Rh3Cu (space group R-3m), (11-20) surface, 5.3 Å film by r2SCAN+SOC → density of states within about 0.2 eV of the Fermi energy 1.762 states/eV per atom
LaCo2Ga5 (space group Immm), (100) surface, 9.9 Å film by BEEF-vdW → density of states within about 0.2 eV of the Fermi energy 0.672 states/eV per atom
FePd₂Au (space group P4/mmm) by PBEsol → density of states within about 0.2 eV of the Fermi energy 0.669 states/eV per atom, ⟨v_F⟩ 4.867 10⁵ m/s, spin polarization near the Fermi level -57.93 %, Voigt–Reuss–Hill shear modulus 60.25 GPa, E_Hill 163.3 GPa, single-crystal elastic constant C11 280.2 GPa
V₃Mo (space group Cmcm) by HSEsol → density of states within about 0.2 eV of the Fermi energy 1.008 states/eV per atom
CoSi (space group Pnma) by HSE06 → density of states within about 0.2 eV of the Fermi energy 0.156 states/eV per atom, spin polarization near the Fermi level 19.02 %, maximum atom-resolved spin moment 0.798 μB
Fe₂CoNi₃(0 1 0) slab (space group Cmmm), slab thickness = 10.4 Å by r2SCAN+rVV10 → density of states within about 0.2 eV of the Fermi energy 0.735 states/eV per atom, maximum atom-resolved spin moment 3.212 μB
HfAu5 (space group C2/m), (100) surface, 8.8 Å film by BEEF-vdW → density of states within about 0.2 eV of the Fermi energy 0.494 states/eV per atom
AuCu₃Al₂(0 0 1) slab (space group I4₁/amd), slab thickness = 11.5 Å by PBEsol (remark: doubtful) → density of states within about 0.2 eV of the Fermi energy 0.390 states/eV per atom
Sc₃PdGa₂, (101) thin film, approximately 9 Å thick, {310} in cubic notation, with lead replacing the outermost gallium by PBEsol → density of states within about 0.2 eV of the Fermi energy 0.748 states/eV per atom
Ta₂Si(1 0 0) slab (space group Pnma), slab thickness = 6.7 Å by HSE06 → density of states within about 0.2 eV of the Fermi energy 0.486 states/eV per atom
MgPd₅Zn₂(1 0 0) slab (space group I4/mmm), slab thickness = 6.1 Å by vdW-DF-C09 (remark: doubtful) → density of states within about 0.2 eV of the Fermi energy 0.324 states/eV per atom
BaPt₂Sb₂ (space group C2/m) by HSE06 → density of states within about 0.2 eV of the Fermi energy 0.466 states/eV per atom
HfTiNiSi₃(0 1 0) slab (space group Amm2), slab thickness = 5.6 Å by mBEEF → density of states within about 0.2 eV of the Fermi energy 0.880 states/eV per atom
WReS₄ (space group Pmmn), 2D form, 2 layers thick by vdW-DF-cx → density of states within about 0.2 eV of the Fermi energy 0.477 states/eV per atom
Sc₃Ta₂NbC₆(0 1 0) slab (space group C2/m), slab thickness = 4.8 Å by r2SCAN → density of states within about 0.2 eV of the Fermi energy 0.431 states/eV per atom
ZrIrPtZn(1 0 0) slab (space group I4̄m2), slab thickness = 10.2 Å by BLYP → density of states within about 0.2 eV of the Fermi energy 0.602 states/eV per atom
CoAu₃Al₆(112̄0) slab (space group P3m1), slab thickness = 6.3 Å by HSE06 (remark: doubtful) → density of states within about 0.2 eV of the Fermi energy 0.353 states/eV per atom
MoAlN₂ (space group P3m1) by r2SCAN → density of states within about 0.2 eV of the Fermi energy 0.735 states/eV per atom, ⟨v_F⟩ 2.347 10⁵ m/s
Zr₆CuTe₂ (space group P6̄2m) by HSE06 → density of states within about 0.2 eV of the Fermi energy 0.383 states/eV per atom
W4Mo (space group I4/m), (100) surface, 7.0 Å film by r2SCAN+rVV10 → density of states within about 0.2 eV of the Fermi energy 0.867 states/eV per atom
RhNi₃Se₈ (space group P3̄m1), 2D form, 2 layers thick by r2SCAN+rVV10 → density of states within about 0.2 eV of the Fermi energy 0.300 states/eV per atom
MgIn2 (space group P-62m), (10-10) surface, 4.8 Å film by LDA (remark: doubtful) → density of states within about 0.2 eV of the Fermi energy 0.533 states/eV per atom
Sc₂Mo₂C₃(0 0 1) slab (space group C2/m), slab thickness = 10.3 Å by LDA → density of states within about 0.2 eV of the Fermi energy 0.632 states/eV per atom
CaPtAl(1 0 0) slab (space group P4/nmm), slab thickness = 8.4 Å by PBEsol → density of states within about 0.2 eV of the Fermi energy 0.468 states/eV per atom